First-principles data

Crystal  Space group  Case  Functional  Result
RhCoTiSi  Cmmm, no. 65  -1% biaxial strain in the (001) plane  r2SCAN-L  density of states within about 0.4 eV of the Fermi level 0.662 states/eV per atom
RhNiMnTa  I-4m2, no. 119  on the lattice of TaMnIrRh  TM  density of states within about 0.4 eV of the Fermi level 0.829 states/eV per atom; largest spin moment on one atom 3.194 μB